Simulation summary

| Formula | System | Method | Remark | E(adsorbed products) − E(separated reactants) [eV] |
|---|---|---|---|---|
| bare copper(111) | reaction HfCl4 → HfCl3* + Cl* at a full inhibitor layer of isopropanol (bound by iPrOH → C3H7O* + ½ H2; 3.4 per nm²), 1.48 nm² surface unit cell | optB88-vdW//r²SCAN+rVV10 | not checked against measurements; includes a rearrangement of the surface; the inhibitors move aside, over an unknown barrier | -1.98 |